Computed values

- BiCu3S4 [#31]: DFT (r2SCAN) maximum phonon frequency 312 cm⁻¹, mean phonon frequency 175 cm⁻¹, Θ_D from the first moment of the phonon DOS 336 K, maximum phonon gap width Δω_max 16 cm⁻¹, zero-point energy 32.6 meV/atom, isochoric specific heat capacity (298 K) 0.351 J g⁻¹ K⁻¹
- Mg2InMoO6 [P1]: r2SCAN+U maximum phonon frequency 798 cm⁻¹, highest longitudinal-optic mode frequency at the Brillouin zone centre 798 cm⁻¹, mean phonon frequency 370 cm⁻¹, Θ_D from the first moment of the phonon DOS 710 K, maximum phonon gap width Δω_max 35 cm⁻¹, zero-point energy 68.9 meV/atom
- BaCo2Si2O7 [#15]: r2SCAN+U maximum phonon frequency 1033 cm⁻¹, highest longitudinal-optic mode frequency at the Brillouin zone centre 1029 cm⁻¹, mean phonon frequency 419 cm⁻¹, Θ_D from the first moment of the phonon DOS 804 K, maximum phonon gap width Δω_max 136 cm⁻¹, zero-point energy 78.0 meV/atom
- Na4P2S6 [C2/m]: DFT (r2SCAN) maximum phonon frequency 612 cm⁻¹, highest longitudinal-optic mode frequency at the Brillouin zone centre 611 cm⁻¹, mean phonon frequency 232 cm⁻¹, Θ_D from the first moment of the phonon DOS 446 K, maximum phonon gap width Δω_max 87 cm⁻¹, zero-point energy 43.2 meV/atom
- Sr4N2F5 [#71]: DFT (r2SCAN) (remark: has imaginary modes; may be too low, without LO-TO splitting) maximum phonon frequency 1230 cm⁻¹
- AgCuNiF6 [#163]: r2SCAN+U maximum phonon frequency 490 cm⁻¹, highest longitudinal-optic mode frequency at the Brillouin zone centre 490 cm⁻¹, mean phonon frequency 256 cm⁻¹, Θ_D from the first moment of the phonon DOS 491 K, maximum phonon gap width Δω_max 10 cm⁻¹, zero-point energy 47.6 meV/atom
- CuIn2SeS3 [#1]: DFT (r2SCAN) maximum phonon frequency 320 cm⁻¹, mean phonon frequency 173 cm⁻¹, Θ_D from the first moment of the phonon DOS 332 K, maximum phonon gap width Δω_max 50 cm⁻¹, zero-point energy 32.2 meV/atom, isochoric specific heat capacity (298 K) 0.347 J g⁻¹ K⁻¹
- CaMg2SbN [#123]: DFT (r2SCAN) maximum phonon frequency 530 cm⁻¹, highest longitudinal-optic mode frequency at the Brillouin zone centre 488 cm⁻¹, mean phonon frequency 234 cm⁻¹, Θ_D from the first moment of the phonon DOS 449 K, maximum phonon gap width Δω_max 0 cm⁻¹, zero-point energy 43.5 meV/atom